Computed values

(211)-oriented La<sub>2</sub>Ti<sub>3</sub>O<sub>9</sub> surface [I23] by r²SCAN -> γ<sub>surf</sub> 1.0 J m-2
Ca3TbAu2As4 [R-3m], (10-17) surface by r²SCAN -> γ<sub>surf</sub> 0.8 J m-2
(10-1)-oriented MgGa<sub>2</sub>Te<sub>4</sub> surface [Pc] by r²SCAN -> γ<sub>surf</sub> 0.4 J m-2
(100)-oriented TlSr<sub>2</sub>TaO<sub>6</sub> surface [P2<sub>1</sub>/c] by r²SCAN -> γ<sub>surf</sub> 1.0 J m-2
(310)-oriented MgIr<sub>2</sub>Be<sub>2</sub> surface [P4/mbm] by r²SCAN -> γ<sub>surf</sub> 2.1 J m-2
(10-11)-oriented TaMoN<sub>2</sub> surface [P-6m2] by r²SCAN -> γ<sub>surf</sub> 2.1 J m-2
IrSe2 [Pa-3], (100) surface by r²SCAN -> γ<sub>surf</sub> 0.5 J m-2
(150)-oriented Sc<sub>4</sub>Os<sub>3</sub>In surface [Cmmm] by r²SCAN (remark: perhaps lowered by a distortion) -> γ<sub>surf</sub> 2.0 J m-2
ScNi2Pt9CuZn3 [Pmmm], (201) surface by r²SCAN -> γ<sub>surf</sub> 1.8 J m-2
(211)-oriented garnet-type Ca<sub>3</sub>Zn<sub>3</sub>Te<sub>2</sub>O<sub>12</sub> surface by r²SCAN -> γ<sub>surf</sub> 1.6 J m-2
(221)-oriented TlCuMg<sub>24</sub>Cd<sub>6</sub>S<sub>32</sub> surface [P-43m] by r²SCAN (remark: may be polar) -> γ<sub>surf</sub> 0.8 J m-2
(20-1)-oriented FeCoSi<sub>2</sub> surface [P2<sub>1</sub>] by r²SCAN -> γ<sub>surf</sub> 2.2 J m-2
(201)-oriented ordered BeSiSb<sub>0.5</sub>As<sub>1.5</sub> surface [C2] by r²SCAN -> γ<sub>surf</sub> 0.9 J m-2
(001)-oriented Ce<sub>2</sub>Ta<sub>2</sub>C<sub>3</sub> surface [C2/m] by PBEsol -> γ<sub>surf</sub> 1.4 J m-2
(0001)-oriented Ba<sub>3</sub>SbTe surface [P3m1] by r2SCAN+rVV10 -> γ<sub>surf</sub> 0.2 J m-2
(10-10)-oriented MoN surface [P6<sub>3</sub>/mmc] by r²SCAN -> γ<sub>surf</sub> 2.2 J m-2